Simulation summary

Pd$_5$FeSb (space group P4/mmm)
functional: DFT (PBEsol)
formation energy: -0.2 eV per atom

PdRuCr$_6$ (space group Pm$\bar{3}$)
functional: OFR2
remark: doubtful: it includes the strain energy of another functional's geometry
formation energy: 0.2 eV per atom

Mg$_3$AuCa (space group I4mm)
functional: DFT (PBEsol)
formation energy: -0.3 eV per atom

Pb$_2$Zr$_3$HfAs$_2$ (space group P3m1)
functional: HSE06 hybrid DFT
formation energy: -0.8 eV per atom